Computed values

## PdNiAuIn2 (P3m1), (11-20) surface, 8.7 Å film
DFT-r2SCAN results
remark: doubtful
electronic density of states near the Fermi level (within about 0.2 eV): 0.505 states/eV per atom

## CaMgAuIn (No. 12), (110)-oriented surface, 4.1 Å film
DFT-r2SCAN results
remark: doubtful
electronic density of states near the Fermi level (within about 0.2 eV): 0.711 states/eV per atom

## Sc₃Zn₂In (No. 123), (110)-oriented surface, 11.7 Å film
DFT (LDA) results
electronic density of states near the Fermi level (within about 0.2 eV): 1.022 states/eV per atom

## SrPt₂ZnGe (No. 119), (100)-oriented surface, 8.7 Å film
HISS results
remark: doubtful
electronic density of states near the Fermi level (within about 0.2 eV): 0.330 states/eV per atom

## SrPtPdO₆ (No. 149), (112̄0)-oriented surface, 7.8 Å film
DFT-PBEsol results
electronic density of states near the Fermi level (within about 0.2 eV): 0.925 states/eV per atom

## PtNi₂Si₃ (No. 160), (112̄0)-oriented surface, 7.4 Å film
HSE12 results
electronic density of states near the Fermi level (within about 0.2 eV): 0.219 states/eV per atom

## Mg₂Hf₂Pt₃ (No. 166), (101̄1)-oriented surface, 7.8 Å film
DFT-PBEsol results
electronic density of states near the Fermi level (within about 0.2 eV): 0.470 states/eV per atom

## Ti4SiC2As (P-6m2)
vdW-DF3-opt1 results
electronic density of states near the Fermi level (within about 0.2 eV): 0.455 states/eV per atom

## TaReSi (No. 189), (101̄0)-oriented surface, 5.9 Å film
MS1 results
electronic density of states near the Fermi level (within about 0.2 eV): 0.843 states/eV per atom

## ZrSnSe4 (C2/m)
HSE06+D3(BJ) results
electronic density of states near the Fermi level (within about 0.2 eV): 0.055 states/eV per atom

## SnAsTe₃ (No. 160), free-standing 2D crystal, 3 layers
r2SCAN+rVV10+SOC results
electronic density of states near the Fermi level (within about 0.2 eV): 0.453 states/eV per atom

## Nb2Co3Al (P63/mmc), (10-10) surface, 4.2 Å film
DFT-PBEsol results
electronic density of states near the Fermi level (within about 0.2 eV): 1.396 states/eV per atom

## Mg4Rh2Ag3 (P-3m1), (10-10) surface, 7.7 Å film
DFT-HSE06 results
electronic density of states near the Fermi level (within about 0.2 eV): 0.266 states/eV per atom

## Y₄CuIn (No. 11), (001)-oriented surface, 8.4 Å film
DFT-r2SCAN results
electronic density of states near the Fermi level (within about 0.2 eV): 0.816 states/eV per atom

## V5Ru2Fe (I4/mmm), (100) surface, 10.3 Å film
DFT-r2SCAN results
electronic density of states near the Fermi level (within about 0.2 eV): 0.863 states/eV per atom

## Li2RuBr6 (P-31m), sheet, 2 layers
r2SCAN+D3(BJ)-ATM results
remark: doubtful: the run may have ended in a false, metastable or unconverged electronic or spin state
electronic density of states near the Fermi level (within about 0.2 eV): 0.487 states/eV per atom

## WMo₁₀ (No. 12), (100)-oriented surface, 9.5 Å film
DFT-r2SCAN results
electronic density of states near the Fermi level (within about 0.2 eV): 0.765 states/eV per atom

## HfPo (No. 194), (101̄0)-oriented surface, 9.6 Å film
TASK results
electronic density of states near the Fermi level (within about 0.2 eV): 0.546 states/eV per atom

## SnTe3 (P4/mmm), (110) surface, 12.6 Å film
DFT-r2SCAN results
remark: doubtful
electronic density of states near the Fermi level (within about 0.2 eV): 0.409 states/eV per atom

## SrAu2AgZn2 (P-3m1), (10-10) surface, 7.7 Å film
r2SCAN+SOC results
electronic density of states near the Fermi level (within about 0.2 eV): 0.353 states/eV per atom

## Sc₂Ti₂CBi₂ (No. 139), (001)-oriented surface, 7.4 Å film
DFT-r2SCAN results
electronic density of states near the Fermi level (within about 0.2 eV): 0.730 states/eV per atom

## Ni₂AuZn, film, in (100) orientation,, about 8 Å thick (on the ordered crystal's own axes)
DFT-r2SCAN results
remark: doubtful: the cells may be in different spin or electronic states, so their differences needn't come from the stated change
electronic density of states near the Fermi level (within about 0.2 eV): 0.968 states/eV per atom

## La₂Ir₂Ni (No. 71)
DFT (LDA) results
electronic density of states near the Fermi level (within about 0.2 eV): 0.511 states/eV per atom

## LaNi₃Zn₂ (No. 63), (110)-oriented surface, 12.2 Å film
DFT-PBEsol results
electronic density of states near the Fermi level (within about 0.2 eV): 0.671 states/eV per atom

## IrNi (No. 141), (001)-oriented surface, 7.5 Å film
r2SCAN+rVV10 results
electronic density of states near the Fermi level (within about 0.2 eV): 1.604 states/eV per atom

## RhNiAl₂ (No. 225)
DFT-r2SCAN results
electronic density of states near the Fermi level (within about 0.2 eV): 0.587 states/eV per atom
Fermi-surface average of v_F: 4.993 10⁵ m/s

## Ti₂NiAu (No. 99)
DFT-HSE06 results
electronic density of states near the Fermi level (within about 0.2 eV): 0.484 states/eV per atom
Fermi-surface average of v_F: 4.164 10⁵ m/s

## Nb₂PtAl₃ (No. 194), (101̄0)-oriented surface, 9.0 Å film
DFT-HSE06 results
electronic density of states near the Fermi level (within about 0.2 eV): 0.470 states/eV per atom

## Rb₂AcOsO₆ (No. 225), (110)-oriented surface, 12.3 Å film
DFT-HSE06 results
electronic density of states near the Fermi level (within about 0.2 eV): 0.386 states/eV per atom

## Ba₃LaO₄ (No. 12), (010)-oriented surface, 3.8 Å film
BEEF-vdW results
electronic density of states near the Fermi level (within about 0.2 eV): 0.417 states/eV per atom

## Ca₃Zn₂Ga (No. 123), (110)-oriented surface, 10.2 Å film
DFT-r2SCAN results
remark: doubtful
electronic density of states near the Fermi level (within about 0.2 eV): 0.513 states/eV per atom

## LaPdAuGe₂ (No. 129), (100)-oriented surface, 4.4 Å film
DFT-r2SCAN results
electronic density of states near the Fermi level (within about 0.2 eV): 0.644 states/eV per atom